Computed values

Q: What does GGA-PBE give for a (100)-oriented orthorhombic ZnGeN2 surface [Pna21] (5.5-Å-thick slab)?
A: The electron affinity is 4.23 eV.

Task: estimate the GGA-PBEsol result for the (11-20) surface of ferroelectric LiTaO3 [R3c] (7.7 Å film).
Answer: electron affinity 3.94 eV